DFT results

crystal & space group & case & functional & remark & result \\
\hline
lithium aluminum selenide & I-42d, tetragonal & - & AM05 & - & heat of formation -1.04 eV atom⁻¹ \\
intermetallic Sc3HfAl8 & P3m1, trigonal & - & DFT-PBEsol & without LO-TO splitting & ω_max(Γ) 478 cm⁻¹ \\
Rb2Mg2PSb & P4mm, tetragonal & - & DFT-HSE06 & - & calculated band gap 1.71 eV \\
titanium gold boride (Ti2AuB2) & Cmmm, orthorhombic & - & DFT-r2SCAN & - & e-ph coupling constant 0.311; electron mean free path λ (300 K) 10.09 nm \\
SnGe2SiO8 & C2/m, monoclinic & - & MS-PBEl & - & effective mass of electrons 0.27 m0 \\
BeTe & P42/mnm & - & DFT-r2SCAN & - & heat of formation -0.40 eV atom⁻¹ \\
CaSnTe2 & P4/mmm & - & DFT (LDA) & without LO-TO splitting & ω_max(Γ) 180 cm⁻¹ \\
potassium lanthanum thallium iodide (KLaTl2I6) & R3, rhombohedral & - & evGW@r2SCAN & - & calculated lowest direct bandgap 5.619 eV \\
Zn4S3Se & P-4m2, tetragonal & - & DFT-r2SCAN & - & calculated density 4.460 g/cc; average distance from each atom to its closest neighbor 2.353 angstrom; unit-cell edge length a 3.861 angstrom; unit-cell parameter c 10.91 angstrom; mean Zn-site bond distance (CN = 4) 2.364 angstrom \\
intermetallic MgHf2Au3 & P4/mmm, tetragonal & P = 10 GPa & PET-OMat-S (machine-learned potential) & - & V/N 17.6 Å^3/atom \\
CdSnPAs & I212121, orthorhombic & - & SCAN+rVV10 & - & heat of formation -0.11 eV atom⁻¹ \\
Al2BAs3 & I-4m2 & at 8 GPa & DFT-r2SCAN & - & unit-cell edge length a 3.670 angstrom; unit-cell parameter c 16.26 angstrom; calculated density 4.391 g/cc; average distance from each atom to its closest neighbor 2.246 angstrom; minimum distance from As to its nearest neighbors 2.144 angstrom; distance from arsenic to the furthest atom in its first coordination sphere 2.365 angstrom \\
Y2HfTi3Ir4 & C222 & - & DFT-PBEsol & - & calculated band gap 0.00 eV \\
intermetallic Sc2RuNi & P4/mmm, tetragonal & - & vdW-DF-cx & without LO-TO splitting & ω_max(Γ) 326 cm⁻¹ \\
HfSnPtSe3S3 & P1, triclinic & - & vdW-DF-cx & doubtful & effective mass of electrons 0.71 m0 \\
intermetallic Mo4Rh3Pt & Fmm2, orthorhombic & - & LAK & doubtful: it includes the strain energy of another functional's geometry & heat of formation -0.18 eV atom⁻¹ \\